Simulation summary

Task: estimate the PBE+D3(BJ) result for Au2CdGeO4 in P-3m1.
Answer: density 9.825 g/cm^3, mean distance to the closest neighbouring atom 2.193 angstrom, a-axis lattice constant 2.981 angstrom and unit cell dimension c 14.12 angstrom

Q: What does r2SCAN give for Ge7C in P3m1 (+1.6% biaxial strain in (0001), no Poisson relaxation)?
A: The mean distance to the closest neighbouring atom is 2.304 angstrom, the shortest bond length from C to its first coordination sphere is 2.018 angstrom and the longest C–X distance (X = first-shell neighbor) is 2.318 angstrom.